formula, space group, method, formation energy per atom [eV atom⁻¹], experiment
KClO₄·H₂O, No. 1, r²SCAN+rVV10, -0.85, -
Li3CrS2, F-43m, r2SCAN, -1.13, -
Sr3Mn2O6(O2), Cm, r²SCAN+U, -2.41, -
SrLu₂O₄, No. 10, HSE06, -3.29, -
CsCuTe, No. 194, r2SCAN, -0.69, -
Si2(NH3)NH3Cl10, P1, r²SCAN+D4, -0.93, -
ZrAsH, P63/mmc, PBE, -0.82, -
Y₆WO₁₂, No. 148, PBE, -3.34, formation enthalpy = -6694 kJ/mol
ordered Na₀.₂₅Li₀.₇₅N, No. 47, r2SCAN, -0.28, -
RbPbI3, Pnma, r2SCAN, -1.17, -
CsRbAgBr3, Cmcm, HSEsol, -1.44, -
RbLiOs2O6, P-31m, r2SCAN, -1.44, -